## gas-phase dissociation TiH(vinyl)3 → TiH(vinyl)2 + C2H3
ωB97M-V//ωB97X-D3(BJ) results
remark: not checked against measurements; unsure, as CCSD(T) disagrees
bond dissociation energy at 0 K: 2.62 eV

## gas-phase dissociation ZrCl3(NMe2) → ZrCl2(NMe2) + Cl
CCSD(T)//ωB97X-D3(BJ) results
remark: not checked against measurements
bond dissociation energy at 0 K: 5.00 eV

## gas-phase dissociation SeMe(NEt2) → SeMe + NEt2
CCSD(T)//ωB97X-D3(BJ) results
remark: not checked against measurements
bond dissociation energy at 0 K: 2.06 eV

## gas-phase bond fission of NbF3Cl2 yielding NbF3Cl + Cl
CCSD(T)//ωB97X-D3(BJ) results
remark: not checked against measurements
bond dissociation energy at 0 K: 3.46 eV

## gas-phase dissociation Co(CO)(NO)(PMe3) → Co(CO)(PMe3) + NO
B2GP-PLYP-D3(BJ)//ωB97X-D3(BJ) results
remark: not checked against measurements; spin-contaminated; an electronic state is unsure
bond dissociation energy at 0 K: 2.39 eV

## gas-phase dissociation RhCp(vtms)(CO) → Rh(vtms)(CO) + Cp, vtms: vinyltrimethylsilane
r2SCAN-D4//ωB97X-D3(BJ) results
remark: not checked against measurements
bond dissociation energy at 0 K: 3.47 eV

## gas-phase dissociation Zr(SiMe3)(OMe)3 → Zr(SiMe3)(OMe)2 + OCH3
r2SCAN-D4//ωB97X-D3(BJ) results
remark: not checked against measurements
bond dissociation energy at 0 K: 4.99 eV

## the gas-phase dissociation SePh2 → SePh + Ph
B2GP-PLYP-D3(BJ)//ωB97X-D3(BJ) results
remark: not checked against measurements
bond dissociation energy at 0 K: 3.18 eV